Computed values

We ran r²SCAN+U with independent particles and r²SCAN+U's gap, where absorption reaches 1 per μm on A-site-ordered perovskite Cr4Cu3LaO12 (remark: by direct transitions alone, 0.15 eV above the indirect gap) and found that its photon energy at which absorption reaches 1 per μm is 0.71 eV. When alpha-PbO2-type H2Mg is calculated with r²SCAN with independent particles and HSE06's gap, where absorption reaches 1 per μm (remark: by direct transitions alone, 0.75 eV above the indirect gap), the photon energy at which absorption reaches 1 per μm is 5.47 eV. When AlInTe3 [Cc, #9] is calculated with r²SCAN with independent particles and HSE06's gap, where absorption reaches 1 per μm (remark: by direct transitions alone, 0.29 eV above the indirect gap), the photon energy at which absorption reaches 1 per μm is 1.91 eV. We ran r²SCAN with independent particles and HSE06's gap, where absorption reaches 1 per μm on hexagonal La2O3 (remark: by direct transitions alone, 0.36 eV above the indirect gap) and found that its photon energy at which absorption reaches 1 per μm is 5.64 eV. We ran r²SCAN with independent particles and HSE06's gap, where absorption reaches 1 per μm on orthorhombic N4Zr3 and found that its photon energy at which absorption reaches 1 per μm is 2.21 eV. When AuF5Zn2 [Cmcm, #63] (gap: own, wavelength: 589, thickness: 500) is calculated with r²SCAN with independent particles and r²SCAN0's gap, where absorption reaches 1 per μm (remark: 1.14 eV above the gap), the photon energy at which absorption reaches 1 per μm is 4.05 eV. We ran r²SCAN with independent particles and HSE06's gap, where absorption reaches 1 per μm on MgS2Zn [P-4m2, #115] and found that its photon energy at which absorption reaches 1 per μm is 3.78 eV. We ran r²SCAN with independent particles and HSE06's gap, where absorption reaches 1 per μm on ABW-type CsFeO4Si (gap: HSE06, wavelength: 589, thickness: 500) (remark: by direct transitions alone, 0.04 eV above the indirect gap) and found that its photon energy at which absorption reaches 1 per μm is 4.68 eV.